Calculated properties

Calculations on orthorhombic xenon (Fmmm, No. 69) with MS0 (remark: doubtful: it includes the strain energy of another functional's geometry) yield an energy relative to the fcc structure of 8.71 meV/atom.